compound & space group & method & result \\
\hline
rhombohedral RbYSe$_2$ (rubidium yttrium selenide) & No. 166 & r2SCAN+rVV10 & field gradient Vzz (Se) -0.28 ×10²¹ V/m²; field gradient's asymmetry (Se) 0.00 \\
Mn2Ni & I41/amd & r2SCAN with spin–orbit coupling & orbital moments (spins along c, Ni) 0.009 μB; orbital moments (spins along a, Ni) 0.010 μB \\
MgZn17In & R3m & r2SCAN & mean Bader basin volume (Mg) 7.2 Å³; mean Bader basin volume (Zn) 15.7 Å³; mean Bader basin volume (In) 22.9 Å³ \\
triclinic Pd$_2$PtSn$_8$ intermetallic & No. 2 & r2SCAN & volume 25 Å³/atom \\
Hf2IrZn & P4/mmm & r2SCAN & electrons per atom (filled shells, Hf 5d) 3.2; band centre from the Fermi level (filled shells, Hf 5d) -2.91 eV; electrons per atom (filled shells, Ir 5d) 8.0; band centre from the Fermi level (filled shells, Ir 5d) -3.59 eV; electrons per atom (filled shells, Zn 3d) 9.9; band centre from the Fermi level (filled shells, Zn 3d) -7.68 eV \\
Mg2Au8In & Immm & r2SCAN & volume 18 Å³/atom \\
Mg14MnTiO16 & Pmmm & r2SCAN & Neel temperature 116 K; mean field temperature 273 K; Curie Weiss temperature -227 K; magnon bandwidth 81 meV; fastest magnon speed 18 km/s \\
HfNbRu2 & P4/mmm & r2SCAN & reflectance (450 nm) 53 %; reflectance (550 nm) 55 %; reflectance (633 nm) 51 %; reflectance (650 nm) 50 % \\
Ba3Zn11 & Immm & r2SCAN & reflectance (450 nm) 61 %; reflectance (550 nm) 60 %; reflectance (633 nm) 62 %; reflectance (650 nm) 62 % \\
CrTa4Se4 & Pbam & r2SCAN+rVV10 & volume 22 Å³/atom \\
C16H13BrN2O4S & P-1 & r2SCAN+rVV10 & nearest neighbours (C–Br) 1.89 Å \\
orthorhombic YBO$_2$Te & No. 36 & r2SCAN & mean electron effective mass 1.10 m_e \\